Simulation summary

DD-PBE0 predicts that nitrogen incorporated in place of oxygen in an amorphous oxide of In, Ga and Zn in the atomic ratio 1:2:1 (at an O site originally bonded to Ga at 1.84 Å, Zn at 1.88 Å, Ga at 1.88 Å, Fermi level at the conduction band minimum, against ½N2 and ½O2) (remark: a learned potential made the glass; not checked against measurements, and a related check on crystals missed; one site in one model; may include the glass's own relaxation) has a formation energy in charge state +1 of 5.01 eV and a formation energy in charge state -1 of 3.08 eV. ωB97M-V/SMD//B3LYP-D4 gives the first transition state in the aqueous cleavage of the Si-Si bond of SiHF-Si on an edge of a ten-atom cage cut from silicon and capped with H, as on a (100) face (a cluster model of silicon) by OH⁻ (3 further explicit waters, etchant at 1 mol/L, associative path; at this point: Si-O forms and 2 H transfers) a Wiberg index of the scissile Si–Si bond to the leaving group of 0.96, an IAO-derived charge of the silicon center of 0.77 e, an intrinsic atomic orbital (IAO) charge of the departing silicon of 0.01 e and a WBI(Si–O, forming) of 0.10. harmonic transition-state theory on optB88-vdW//rev-vdW-DF2 gives the Al(CH3)2* + TaI5* → Al(CH3)2I* + TaI4* step on the (110) surface of Al3Ta with Al termination (remark: the same calculation in rev-vdW-DF2 missed its lab check on barriers; a lower minimum lies just before the saddle; further bonds break past the saddle) a log10 of the forward rate constant in site⁻¹ s⁻¹ at 200 °C and unit coverages of 13.0, a log10 of the forward rate constant in site⁻¹ s⁻¹ at 300 °C and unit coverages of 13.1 and a log10 of the forward rate constant in site⁻¹ s⁻¹ at 400 °C and unit coverages of 12.9. r2SCAN+rVV10 predicts that hexagonal wurtzite Al0.75Sc0.25N with a cation-site Si fraction of 4.17% and an anion-site C fraction of 4.17% (stress-free, Al34Sc12Si2C2N46 SQS supercell, one configuration) has a calculated density of 3.366 g/cm³, an ω_eff,⊥ of the polar phonons (⊥ c) of 628 cm⁻¹ and an effective polar-mode frequency along the c-axis of 513 cm⁻¹.